1. epsilon-FeSi: HSE06 average volume per atom 10.5 Å³/atom